crystal; case; theory; remark; result
α-cristobalite SiO2 (101) with silanol number αOH = 4.9 nm⁻² (single silanols); "C atom (in C7H17HfN2O2; bonded to 3 H and C; one of 2 alike) of the adsorbed product of the step O-Hf(NEtMe)3* + HCOOH → O-Hf(NEtMe)2(O2CH)* + HNEtMe (earlier: Hf(NEtMe)4 binds at O-H and loses NEtMe as HNEtMe), adsorbed at an areal density of 0.61/nm²"; r2SCAN+rVV10; the product may have lower forms; "C–H bond length 1.09 Å; C-C bond distance 1.52 Å; Δz above the uppermost heavy atom of the adsorbate-free surface 1.5 Å"
Si(111), with one OH on each top Si atom; band of the O-H stretch of hydrogen-bonded OH bonded to Si (one mode per cell) at the reacting site after the step O-H* + HfCl4 → O-HfCl3* + HCl, 1.2 nm² cell; rev-vdW-DF2; "an idealized termination; the product may have lower forms"; ⟨d⟩ of the stretching bonds 0.986 Å
gas-phase addition Mo((CH3)3CN)2Cl2 + NH3 → Mo((CH3)3CNH)((CH3)3CN)(NH2)Cl2; -; ωB97M-V//ωB97X-D3(BJ); not checked against measurements; enthalpy barrier at 298 K with respect to the free reactants on the singlet potential energy surface 78.7 kJ mol⁻¹
bare amorphous-InGaZnO4 surface; "band of the Al-O stretch of O bonded to Al, Ga and Zn (mixed with the Ga-O stretch of O bonded to Al, Ga and Zn; skeletal bend at Zn bonded to five O; one mode per cell) at the reacting site before the step AlMe2* → AlMe* + Me* (earlier: AlMe3 monomer dissociates at its bond to Me), simulation cell of 1.2 nm²"; GGA-PBEsol; "not checked against measurements; one small patch, and a learned potential made the glass"; IR band intensity per simulation cell (electric field along the surface normal) 33 km/mol
bare θ-TaN(0001), ending in Ta; "surface Ta atom (bonded to H and 3 N; level with the adsorbate-free surface's top heavy atom) beside reacted EtOH (split into C2H5O (on Ta) and H (on Ta)), adsorbed at an areal density of 1.12/nm²"; r2SCAN on r2SCAN+rVV10 geometries; "the surface is metastable, as it has a lower form; other products may be lower"; "net Bader charge of the tantalum atom in the ground state 0.96 e; net Bader charge of the core-ionized tantalum atom, core-hole charge included 0.33 e"
amorphous multicomponent oxide with In, Ga and Zn cations in a mole ratio of 2:1:3; "Ga atom (bonded to 4 O; 2.96 Å from the defect) at an O vacancy holding one H (charge -1; as H on metal; the missing O was bonded to 1 In and 3 Zn; nearest metals In at 1.6 Å, Zn at 2.0 Å, Zn at 2.0 Å, Zn at 2.2 Å and Zn at 3.1 Å)"; HSE06 on r2SCAN geometries; "such values missed their lab check; a learned potential made the glass; it may ionize in a larger cell; metals trap two of the electrons, and in HSE06 such forms are almost never as stable as charge +1"; C_Q(⁷¹Ga) -16.3 MHz
Ge(111) surface with H termination; neutral S atom on Ge's site, surface supercell of 1.25 nm²; rev-vdW-DF2//r2SCAN+rVV10; "r2SCAN+rVV10 missed its lab check; includes a rearrangement of the surface; the dopant has lost some of that site's bonds"; segregation energy to the first (surface) atomic layer, referenced to the eighth layer (negative if favorable) -0.60 eV
amorphous In-Ga-Zn oxide (In:Ga:Zn = 2:3:1); Zn atom (bonded to 4 O at 1.90 to 2.19 Å), defect-free, quenched sample 6; HSE06 on r2SCAN geometries; "such values missed their lab check; a learned potential made the glass"; ⁶⁷Zn quadrupole coupling constant (C_Q) 30.1 MHz